First-principles data

Task: estimate the SevenNet-0 (machine-learned potential) result for trigonal TaSi₃C₄ (space group P3m1, No. 156).
Answer: lowest optical phonon frequency at Γ (imaginary shown as negative) 91.23 1/cm

Task: estimate the r2SCAN meta-GGA result for orthorhombic GaIn₂AsSb₂ (space group Imm2, No. 44) (+2.4% biaxial strain in the (010) plane).
Answer: lowest optical phonon frequency at Γ (imaginary shown as negative) 44.03 1/cm

Task: estimate the SevenNet-l3i5 (machine-learned potential) result for Sn3Ge3P8 (space group R3).
Answer: lowest optical phonon frequency at Γ (imaginary shown as negative) 18.22 1/cm

Task: estimate the DFT (PBE) result for Li2TaPO6 (space group R-3).
Answer: lowest optical phonon frequency at Γ (imaginary shown as negative) 112.5 1/cm, relative permittivity εr (electronic contribution, averaged over directions) 4.659, polarization-averaged long-wavelength refractive index 2.159 and optical anisotropy Δn (ne − no) 0.090